Calculated properties

DFT-r2SCAN predicts that (Zn, Zr)-codoped w-AlN with Zn on 4.17% and Zr on 4.17% of cation sites (fully relaxed, single Al44Zn2Zr2N48 SQS, single domain) (remark: the same calculation in r2SCAN+rVV10 missed its lab check) has a d33 of 6.1 pm/V, a d31 of -2.5 pm/V, a d15 of -2.7 pm/V and a d33,f piezo coefficient of a clamped thin film (c-axis direction) of 4.56 pm/V. PBEsol on rescaled r2SCAN geometries gives a free-standing (001) slab, 0.61 nm thick, of TiAl (P4/mmm, no. 123) (indices of the four-atom cell, 3 atomic layers, both faces Al-terminated, 300 K, current along [1-10]) (remark: not checked against measurements) a ballistic-limit G/W (chemical potential shift Δμ = -0.2 eV) of 5.23 G₀/nm, a ballistic-limit G/W (chemical potential shift Δμ = -0.1 eV) of 4.71 G₀/nm, a ballistic-limit G/W (chemical potential shift Δμ = +0.1 eV) of 3.86 G₀/nm and a ballistic-limit G/W (chemical potential shift Δμ = +0.2 eV) of 4.21 G₀/nm. r2SCAN ΔSCF on HSE06 geometries gives a C atom (bonded to 3 Si at 1.79 to 1.80 Å; 2.0 Å from the defect's centre; 3.1 Å into the 4H-SiC from the interface at the C face (000-1) of 4H-SiC) at a Si vacancy (charge -2; spin moment 2 μB; 3.9 Å into the 4H-SiC from the interface at the C face (000-1) of 4H-SiC) in a stack of model 4 of the polar SiO2/4H-SiC interfaces (remark: atoms' shifts narrowly missed their lab check; one small model of the interface; the mean of any spin-split line) a C 1s chemical shift relative to the same atom in the absence of the defect of -2.61 eV. r2SCAN+rVV10 gives (Mg, Zr)-codoped w-AlN with Mg on 8.33% and Zr on 8.33% of cation sites ((0001) thin film under -2% biaxial strain, one quasirandom Al40Mg4Zr4N48 supercell) an average QTAIM atomic charge of Al of 2.50 e, an average QTAIM atomic charge of Mg of 1.69 e, an average QTAIM atomic charge of Zr of 2.28 e and an average QTAIM atomic charge of N of -2.41 e. r2SCAN+rVV10 predicts that InEt3 adsorbed on bare β-Ga2O3(010) (not dissociated, surface concentration 0.73E14 cm-2) (remark: not checked against measurements; partly dissociated, with a bond stretched by over 18%; the surface is metastable, as it has a lower form; at best metastable, as a reacted form is lower in r2SCAN+rVV10; a bond of the surface opens) has an E_ads (negative for stable adsorption) of -2.59 eV. RPBE gives Mo (Im-3m) (in tension along [100], other stresses relaxed) a Cauchy stress at 12.5% tensile strain of 27.4 GPa, a Cauchy stress at 13.8% tensile strain of 27.1 GPa and a Cauchy stress at 15% tensile strain of 25.9 GPa. r2SCAN on PBEsol geometries predicts that hydrogen atoms randomly occupying nitrogen lattice sites in HfN (Fm-3m, no. 225) (24% of N sites, equivalent to 12.0 per 100 total lattice sites) has an estimated relative weight of Hf states in the Fermi-level PDOS of 87 %, an estimated relative weight of N states in the Fermi-level PDOS of 13 % and an estimated relative weight of H states in the Fermi-level PDOS of 0.0 %. LAK on r2SCAN geometries predicts that a Ga atom (neighbours O at 1.85, 1.87 and 1.92 Å; nearest metal Zn at 3.12 Å; 1.91 Å from the defect) with the most spin in its sphere at an O vacancy holding one H (charge 0; as H on metal; the missing O was bonded to 2 Ga and 1 Zn; nearest metals Zn at 1.8 Å, Ga at 1.9 Å, Ga at 1.9 Å, Zn at 3.2 Å and In at 3.3 Å) in amorphous InGaZnO4 (remark: not checked against measurements; a learned potential made the glass; it may ionize in a larger cell; the isotropic part lacks core polarization; this form is never the stable one in HSE06) has an isotropic average Tr(A)/3 of the ⁶⁹Ga hyperfine tensor of 3405 MHz, a ⁶⁹Ga principal hyperfine coupling (smallest in magnitude) of 3324 MHz, a ⁶⁹Ga HFC tensor principal value of intermediate magnitude of 3325 MHz and a ⁶⁹Ga hyperfine tensor eigenvalue of greatest magnitude of 3568 MHz. PBE0-D3(BJ)/SMD//B3LYP-D4 with 12 explicit outer waters gives [In(C6H5N3)(H2O)5]³⁺(aq) ⇌ [In(C6H4N3)(H2O)5]²⁺(aq) + H⁺(aq) (ligand, in any protonation state: benzotriazole) (remark: the same calculation in ωB97M-V/SMD missed its lab check; the method's mean absolute error on like measurements is 2.2 log units) a dissociation constant (pKa, 25 °C) of 4.3. RPBE gives the Al_Si substitutional defect at the (113) twin boundary in C54-type TiSi2 (area per solute 0.72 nm², axis convention a < b < c) (remark: not checked against measurements) an energy of the solute at its most stable segregation site minus that on a substitutional site in bulk TiSi2 of -0.64 eV. optB88-vdW//r2SCAN+rVV10 predicts that dichlorodimethylsilane adsorbed on amorphous SiO2 with 4.1×10¹⁴ OH/cm² (A = 1.45 nm² per cell) (remark: not checked against measurements; one patch of a glass that a learned potential made; the slab has a lower form) has a molecular E_ads, negative for exothermic adsorption of -0.99 eV. r2SCAN ΔSCF on r2SCAN+rVV10 geometries predicts that an O atom (bonded to C) of intact adsorbed CO on bare Al(111) (coverage 0.91 per nm²) (remark: not checked against measurements) has an O 1s CLS vs. C-bonded O in gas-phase CO (WF of the adsorbate-free surface added) of -5.87 eV, an O 1s initial-state shift vs. C-bound O in CO(g), adsorbate-free surface work function added of -0.23 eV and a screening term in ΔEB(O 1s) relative to C-bound O in CO(g), with the adsorbate-free work function φ added to the Fermi-referenced EB of -5.64 eV. DFT-r2SCAN gives one Cl atom captured by the Ru monovacancy in Ru2Al3 (I4/mmm, no. 139) (Cl with 4 Ru and 5 Al neighbors, one Al leaving its site to form the antisite Al_Ru) a shortest Cl-Ru interatomic distance of 2.33 Å, a shortest Cl-Al interatomic distance of 2.70 Å and a Cl offset from the closest perfect-lattice Al position (a vacancy) of 0.22 Å. ωB97X-D3(BJ) predicts that the gas-phase reaction Hf(CH3O)(MeCp)2(CH3) + SiH3NHSiH3 → Hf(N(SiH3)2)(CH3O)(MeCp)(CH3) + MeCpH (second reactant: a molecular model of an imide bridge; surface modeled: silicon nitride; MeCpH: 1-methylcyclopentadiene) has a reaction entropy change ΔS at 298 K and a pressure of 1 bar of 27.3 J/(mol K) and a reaction zero-point energy change ΔE_ZPE of -5.8 kJ/mol. r2SCAN+rVV10 predicts that an N atom (in NH3, which has no bond to the surface; bonded to 3 H; accepting an H bond from O) of reacted NH2 (turned into NH3 (with H from the slab, with no bond to the surface)) on TiN(111) slab capped by a complete O plane in place of the next N plane, with one O–H bond per three capping O atoms (coverage 1.08 × 10¹⁴ cm⁻²) (remark: an idealized termination; other products may be lower) has a d_min(N–H) of 1.01 Å, a longest N–H bond length of 1.02 Å, a H···A hydrogen-bond length (accepted from O) of 1.50 Å and a vertical distance above the highest heavy atom of the adsorbate-free surface of 2.2 Å. DFT-r2SCAN gives a Ga atom (neighbours O at 1.85, 1.86 and 1.91 Å; H at 1.54 Å; nearest metal Zn at 3.01 Å; 1.54 Å from the defect) at an O vacancy holding one H (charge -1; as H on metal; the missing O was bonded to 1 In, 1 Ga and 1 Zn; nearest metals Ga at 2.1 Å, Zn at 2.3 Å, Zn at 3.1 Å, In at 3.4 Å and Zn at 3.5 Å) in a-In–Ga–Zn–O with cation ratio In:Ga:Zn = 1:3:6 (remark: not checked against measurements; a learned potential made the glass; it may ionize in a larger cell; metals trap two of the electrons, and in HSE06 such forms are almost never as stable as charge +1; without the cell's charged background, about 0.2 eV higher per unit of positive charge; with the core hole its sign may differ) an initial-state Ga 1s core-level binding energy shift relative to the Ga average in the defect-free film of 0.00 eV and an initial-state ΔBE(Ga 1s) vs. the same atom without the defect of -0.28 eV. TASK on r2SCAN+rVV10 geometries gives a shorted capacitor of polar (Pca21) HfO2 (111) between N-ended WN(0001) electrodes (6 cation planes thick, NiAs-type WN strained to fit the film, abrupt single-domain model, polarization counted from cubic fluorite) (remark: not checked against measurements; the electrode is strained by up to 5.0%; an electrode reconstructed) an out-of-plane electric field E_film (negative if opposed to the polarization P) of 6.1 MV/cm. r2SCAN+rVV10 gives a freestanding (011)-oriented ZrO2 thin film 8 cation layers thick, cut from the ferroelectric orthorhombic Pca2_1 phase (polar along c, added OH⁻/H⁺ ion pairs at 2 per 38 Å² cell, anion on the positive face and cation on the negative) (remark: not checked against measurements; sensitive to the arrangement of H; the k-mesh can miss a band edge) an ionization energy (IE) of the surface toward which the polarization points of 5.84 eV, an ionization potential of the negatively polarized surface of 5.28 eV, an electron affinity χ of the positively poled surface of 2.05 eV, an electron affinity of the negative polar surface of 1.49 eV and a calculated bandgap (counting any surface states) of 3.79 eV. transition-state theory on optB88-vdW//r2SCAN+rVV10 gives the reaction MoO2Cl* + H2 → MoHO2* + HCl on amorphous HfO2 surface of 6.7 OH/nm² carrying the O-MoO2Cl* product of the MoO2Cl2 step O-H* + MoO2Cl2 → O-MoO2Cl* + HCl (1.19 nm² slab cell, gas phase at 10 Pa) (remark: not checked against measurements; no saddle was found; one patch of a glass that a learned potential made) a log10 of the reactive sticking coefficient at 250 °C of -14.7. DFT-r2SCAN gives wurtzite-structure AlN with 16.7% of its cation sites occupied by B (unstressed, one Al40B8N48 SQS, uniform polarity inversion across the flat-layer hexagonal state) (remark: not checked against measurements) an activation barrier for ferroelectric switching of 300.5 meV per formula unit and a total energy change on polarization reversal with the dopant configuration frozen of 1.5 meV per formula unit. B3LYP-D4/C-PCM with no outer waters gives [RuOF3(OH)(H2O)](aq) (distorted octahedral structure, 2S + 1 = 1) a highest harmonic vibrational frequency of 3808 cm-1. DFT-HSE06 predicts that Cr on Zn's site in ZnTe (F-43m) (remark: spin-orbit coupling matters here, and is left out; less sure for a partly filled d or f shell; this method missed its lab check) has a (-/0) level relative to the valence band maximum of 1.27 eV and a (-/0) level's depth below the conduction band minimum of 1.05 eV. In the lab, ZnTe (F-43m) shows a defect level above the valence band of 1.4 eV (for Cr, acceptor (-/0), substitutional on cation site). HSE06 on r2SCAN geometries predicts that the 90 O atoms in a-In–Ga–Zn–O with cation ratio In:Ga:Zn = 5:1:6 (sample 2, generated by quenching, no defect introduced) (remark: such values missed their lab check; a learned potential made the glass) has an average absolute nuclear quadrupole coupling constant C_Q of ¹⁷O across all sites of 2.79 MHz, a mean oxygen-17 quadrupolar coupling magnitude C_Q for the 21 atoms with 3 metal nearest neighbours of 3.92 MHz and a mean oxygen-17 quadrupolar coupling magnitude C_Q for the 69 atoms with 4 metal nearest neighbours of 2.45 MHz. harmonic transition-state theory on optB88-vdW//rev-vdW-DF2 predicts that the reaction SiF* + H* → HF* + Si* on Ru/Si-terminated CsCl-type RuSi(110) (remark: the same calculation in rev-vdW-DF2 missed its lab check on barriers) has a log10 k_fwd (s⁻¹ per site, unit coverages) at 200 °C of -8.5, a log10 k_fwd (s⁻¹ per site, unit coverages) at 300 °C of -4.8, a log10 k_fwd (s⁻¹ per site, unit coverages) at 400 °C of -2.2 and a log₁₀(k_−1/s⁻¹), reverse step, per site with θ = 1 for each reacting adsorbate, T = 300 °C of 9.4.